Task: estimate the hybrid DFT (HSE06) result for O3 Sr1 V1 (space group R-3m).
Answer: calculated band gap Eg 0.00 eV

Task: estimate the DFT (r2SCAN) result for a (010) slab of Mo1 Ti4 (space group P21/m) (6.5 Å thick film).
Answer: calculated band gap Eg 0.00 eV

Task: estimate the HSEsol result for the (001) surface of VAlF5 (space group Immm) (7.6 Å film).
Answer: calculated band gap Eg 4.12 eV

Task: estimate the hybrid DFT (HSE06) result for the (100) surface of MoNi8 (space group I4/mmm) (7.4 Å film).
Answer: calculated band gap Eg 0.00 eV

Q: What does hybrid DFT (HSE06) give for Hf3 O8 Si1 (space group Immm)?
A: The calculated band gap Eg is 4.40 eV.

Q: What does DFT-PBEsol give for the (110) surface of Ir3CuAl4 (space group P4/mmm) (4.2 Å film)?
A: The calculated band gap Eg is 0.00 eV.

Q: What does hybrid DFT (HSE06) give for the (100) surface of Y2ScInN4 (space group Pmm2) (11.9 Å film)?
A: The calculated band gap Eg is 2.05 eV.

Q: What does rVV10 give for a sheet of YInI6 (space group C2) (1 layer)?
A: The calculated band gap Eg is 1.51 eV.